DFT results

MgCuAs (P4/nmm, no. 129), antisite magnesium on the copper sublattice (Mg$_{Cu}$), in the growth that favours it most by r²SCAN with HSE06 band edges (remark: further charges may be stable) => formation energy with Fermi level in mid gap 1.23 eV
AlTaO4 (Pbcn), Ti on Ta's site by r²SCAN with HSE06 band edges (remark: further charges may be stable) => emission width at 300 K (electron capture at charge 0) 0.73 eV
MgTa$_{2}$O$_{6}$ (Pbcn, no. 60), magnesium self-interstitial (Mg$_{i}$) by r²SCAN with HSE06 band edges (remark: further charges may be stable) => unpaired electrons (charge +2) 0.00, unpaired electrons (charge +1) 1, unpaired electrons (charge 0) 2
orthorhombic ZnTa$_{2}$O$_{6}$, interstitial hydrogen (H$_{i}$) by r²SCAN with HSE06 band edges (remark: further charges may be stable) => transition level above valence band (+1/-1) 4.52 eV, transition level below conduction band (+1/-1) 0.13 eV
MgHgCd$_{2}$S$_{4}$ (I$\bar{4}$2m, no. 121), nickel atom occupying a magnesium lattice site (Ni$_{Mg}$) by r²SCAN+rVV10 with HSE06 band edges => emission width at 300 K (electron capture at charge +1) 0.32 eV
orthorhombic BaF$_{2}$ (Pnma, no. 62), oxygen atom occupying a fluorine lattice site (O$_{F}$), site 4c at 0.36 0.25 0.43 by DD-RSH-CAM => transition level above valence band (+3/+2) 0.98 eV, transition level below conduction band (+3/+2) 11.57 eV, transition level above valence band (+2/+1) 3.05 eV, transition level below conduction band (+2/+1) 9.49 eV, transition level above valence band (+1/0) 4.39 eV, transition level below conduction band (+1/0) 8.16 eV
Sn$_{2}$OF$_{5}$ (C2/m, no. 12), (001)-oriented surface, outermost layer half a layer of Sn, subsurface F by r2SCAN => tensile surface stress averaged over directions 0.2 N/m
Al$_{2}$CS (I$\bar{4}$2d, no. 122), fluorine atom occupying a sulfur lattice site (F$_{S}$) by HSE06 => transition level above valence band (+1/0) 2.48 eV, transition level below conduction band (+1/0) 0.05 eV
TlFe2S2 (Cmcm), (041) surface, ending in S over 2 Fe, from the bulk band edges by HSE06 => electron affinity 3.36 eV
hexagonal Y2O2S (P-3m1), Y vacancy by r²SCAN with HSE06 band edges (remark: further charges may be stable) => transition level above valence band (+3/+1) 1.09 eV, transition level below conduction band (+3/+1) 3.04 eV, transition level above valence band (+1/-3) 1.27 eV, transition level below conduction band (+1/-3) 2.87 eV
Heusler MgNi$_{2}$Sn, isolated Cu solute atom by r2SCAN (remark: it replaces Mg) => heat of solution at saturation 0.25 eV, change of volume -5.1 Å³ per solute atom
Sr$_{3}$CaBr$_{8}$ (R$\bar{3}$m, no. 166) by HSE06 => calculated layer band gap 6.26 eV
Cu$_{2}$InAlTe$_{4}$ (I$\bar{4}$, no. 82), nitrogen atom occupying a tellurium lattice site (N$_{Te}$) by DD-RSH-CAM => transition level above valence band (0/-1) 0.05 eV, transition level below conduction band (0/-1) 1.85 eV
tetragonal GeO$_{2}$, nitrogen–arsenic defect pair (N$_{O}$–As$_{Ge}$) by PBE0 => transition level above valence band (+1/0) 1.93 eV
HfZrO$_{4}$ (Pc, no. 7), tungsten–scandium defect pair (W$_{Hf}$–Sc$_{Hf}$), an ordered alloy by HSE06 (remark: some electrons of Sc_Hf–W_Hf(-5) may be the host's own) => net spin moment (charge -5) 0 μB
Ba$_{2}$WO$_{3}$F$_{4}$ (Cc, no. 9), (010)-oriented surface, outermost layer BaO, subsurface F, from the bulk band edges by r2SCAN => electron affinity 3.59 eV
CuAu-ordered InAlAs$_{2}$, antisite arsenic on the indium sublattice (As$_{In}$) by HSE06 (remark: further charges may be stable) => transition level above valence band (+2/+1) 0.44 eV, transition level below conduction band (+2/+1) 1.09 eV, transition level above valence band (+1/0) 0.82 eV, transition level below conduction band (+1/0) 0.70 eV
Y2MoO6 (C2/c), neutral O vacancy, site 8f at 0.07 0.24 0.58, O-rich by r2SCAN => unrelaxed formation energy 6.17 eV, change of net moment 2 μB
TiSnO$_{3}$ (P2$_{1}$/m, no. 11), interstitial hydrogen (H$_{i}$) by r²SCAN+rVV10 with HSE06 band edges (remark: further charges may be stable) => unpaired electrons (charge +1) 0.00, unpaired electrons (charge 0) 1, unpaired electrons (charge -1) 0.00
β-HgS (F-43m), O on S's site by HSE06 => transition level above valence band (+2/+1) 0.38 eV, transition level below conduction band (+2/+1) 0.01 eV, transition level above valence band (+1/0) 0.39 eV, transition level below conduction band (+1/0) 0.00 eV
CuIn$_{3}$P$_{2}$Te$_{2}$ (P$\bar{4}$m2, no. 115), magnesium atom occupying an indium lattice site (Mg$_{In}$), site 1d at 0 0 0.5 by HSE06 => transition level above valence band (0/-1) 0.04 eV, transition level below conduction band (0/-1) 0.76 eV
Zr$_{3}$O$_{3}$N$_{2}$ (Cmcm, no. 63), dysprosium atom occupying a zirconium lattice site (Dy$_{Zr}$), site 4c at 0 0.19 0.25, in the growth that favours it most by r²SCAN with HSE06 band edges (remark: further charges may be stable) => formation energy with Fermi level in mid gap 1.35 eV
kermesite (Sb$_{2}$OS$_{2}$), self-trapped hole polaron by r²SCAN+rVV10 (remark: no self-trapped carrier was found) => trapping energy 0.00 eV
hexagonal Ga$_{2}$S$_{3}$ (P6$_{1}$, no. 169), chlorine atom occupying a sulfur lattice site (Cl$_{S}$), site 6a at 0.01 0.67 0.71, in the growth that favours it most by r²SCAN with HSE06 band edges => formation energy with Fermi level at valence band top (charge +1) -0.86 eV, formation energy with Fermi level at valence band top (charge -1) 3.47 eV, formation energy with Fermi level at valence band top (charge -2) 6.77 eV, formation energy with Fermi level at valence band top (charge -3) 9.87 eV
4H-SiC, strontium atom occupying a silicon lattice site (Sr$_{Si}$), site 2a at 0 0 0 by r²SCAN with HSE06 band edges (remark: further charges may be stable) => unpaired electrons (charge +2) 4, unpaired electrons (charge +1) 3, unpaired electrons (charge 0) 2, unpaired electrons (charge -1) 1, unpaired electrons (charge -2) 0.00
trigonal Ti$_{2}$C (R$\bar{3}$m, no. 166), (10$\bar{1}$4)-oriented surface, outermost layer Ti$_{2}$C, subsurface Ti$_{2}$C by r2SCAN => surface energy 2.04 J/m²
MgCd$_{3}$Te$_{4}$ (Amm2, no. 38), cadmium-site vacancy (V$_{Cd}$), site 2a at 0 0 0.5 by r²SCAN+rVV10 with HSE06 band edges (remark: further charges may be stable) => unpaired electrons (charge +2) 0.00, unpaired electrons (charge 0) 0.00, unpaired electrons (charge -1) 1, unpaired electrons (charge -2) 0.00
ScCrO$_{3}$ (Pnma, no. 62), (100)-oriented surface, outermost layer 2 O, subsurface ScO, from the bulk band edges by HSE06 => ionization energy 6.46 eV
Gd2Si0.625Ge0.375O5 (P21/c), random alloy by r2SCAN => mean sizes of spin moments in atomic spheres (Gd) 6.86 μB
InAl$_{3}$Sb$_{4}$ (P$\bar{4}$3m, no. 215), cobalt atom occupying an indium lattice site (Co$_{In}$) by r²SCAN+rVV10 with HSE06 band edges => transition level above valence band (0/-1) 0.08 eV, transition level below conduction band (0/-1) 1.42 eV, transition level above valence band (-1/-2) 1.41 eV, transition level below conduction band (-1/-2) 0.09 eV
Li8TaNb7O24 (R3), (10-10) surface, ending in 4 O over Li4Nb4O4, from the bulk band edges by r2SCAN => electron affinity 3.71 eV
Cd$_{5}$OS$_{4}$ (I$\bar{4}$m2, no. 119), antisite sulfur on the oxygen sublattice (S$_{O}$) by r²SCAN with HSE06 band edges (remark: Its formation energy is below zero at every Fermi level, so either the crystal takes up this defect in bulk, or a competing phase that would limit it isn't listed) => unpaired electrons (charge +1) 1, unpaired electrons (charge 0) 0.00